wurtzite Si0.5Ge0.5, -2% uniaxial deformation along [1-100] by DFT-r2SCAN -> strain-induced change in total energy 4.516 meV per atom, uniaxial stress (tension positive) -3.407 GPa
YInAlN3 (P-3m1), P-3m1-ordered, unlike-pair fraction 33% by PET-OMAD-S (machine-learned potential) -> polycrystalline transverse sound velocity 3.728 km/s, Debye temperature ΘD from the average sound velocity 545.5 K
Hf3Nb3C4 (P3m1), at 5 GPa by DFT-r2SCAN -> lattice parameter a 3.202 Å, c 15.62 Å, density 10.32 g cm⁻³, nearest-neighbor distance averaged over all atoms 2.191 Å
stannous selenide, two-dimensional crystal, both in-plane lattice constants changed by +2.4% by DFT-r2SCAN -> lowest ω_opt(Γ) (< 0 if imaginary) 56.95 cm⁻¹
ordered MoS0.5Se0.5Te (P3m1), (0001) in-plane biaxial strain of -1% by DFT (LDA) -> cell volume per atom 20.4 Å3/atom
Sn5GeSi4 (R3m), -1% biaxial strain in the (11-20) plane by DFT-PBE -> mean density of states in a window of roughly ±0.2 eV centred on EF 0.164 states/eV per atom
PFeNi2O6 (R3) by DFT-PBE -> magnetic moment per atom 0.50 μB/atom
Hf3ZrTi2N6 (C2/m) by DFT-PBEsol -> cell volume per atom 10.8 Å3/atom
GeSi9 (I-4m2), +1.6% uniaxial strain along [100] by SevenNet-l3i5 (machine-learned potential) -> strain-induced change in total energy 2.030 meV per atom, uniaxial stress (tension positive) 1.963 GPa
LiCaF3 (Pm-3m) by DFT (LDA) -> cell volume per atom 9.5 Å3/atom
ordered Hf0.5Zr0.5O2 (P-4m2), (001) in-plane biaxial strain of -1% by DFT-PBEsol -> lattice parameter a 3.533 Å, c 5.177 Å, density 8.572 g cm⁻³, nearest-neighbor distance averaged over all atoms 2.057 Å, min. Zr–1NN distance 2.063 Å, d_max from Zr to its first coordination shell 2.063 Å
dicobalt silicide (Pnma), FM by DFT-r2SCAN -> mean density of states in a window of roughly ±0.4 eV centred on EF 0.635 states/eV per atom, spin polarisation in the vicinity of the Fermi level -35.44 %, maximum spin magnetic moment on a single atom 1.101 Bohr magnetons
Sr2CoWS6 (Fm-3m), external pressure of 2 GPa by DFT (LDA) (remark: doubtful) -> mean density of states in a window of roughly ±0.2 eV centred on EF 0.621 states/eV per atom, spin polarisation in the vicinity of the Fermi level -23.83 %
SnOS (P213) by DFT-PBE -> bulk elastic modulus 89 GPa
tetragonal barium metatitanate (P4mm), +1.2% uniaxial deformation along [001] by SevenNet-0+D3(BJ) (machine-learned potential) -> strain-induced change in total energy 0.380 meV per atom, uniaxial stress (tension positive) 0.737 GPa
ordered GaTe0.5Se0.5 (P-3m1), (0001) in-plane biaxial strain of +3.6% by PBE+D3(BJ) -> strain component in the direction normal to (0001) -2.375 %